Calculated properties

Task: estimate the DD-PBE0 on HSE06 geometries result for Al on Ge's site next to interstitial H in α-quartz GeO2 (P3121) (charge +1, spin 1/2, about C1 symmetry, nucleus: Ge with 4 O at 1.72 to 1.83 Å, 1.83 Å from the atom with the most spin) (remark: HSE06, which gave the structure, may spread the hole too far).
Answer: e²qQ/h of ⁷³Ge -55.5 MHz and ∫(ρ↑ − ρ↓) dV over the atom's Voronoi cell -0.009 electrons

Task: estimate the HSE06 result for C_N-Ge_Al in AlN (charge +1, spin 1/2, about Cs symmetry, nucleus: Ge with 3 N at 1.88 to 1.89 Å and 1 C at 1.89 Å, part of the defect, 1.89 Å from the atom with the most spin).
Answer: e²qQ/h of ⁷³Ge 38.4 MHz, quadrupole asymmetry parameter 0.17, ∫(ρ↑ − ρ↓) dV over the atom's Voronoi cell -0.001 electrons, site-projected net spin of s character (PAW sphere) -0.005 electrons, p-projected spin magnetization within the atom's PAW sphere -0.011 electrons and d-projected spin magnetization within the atom's PAW sphere 0.008 electrons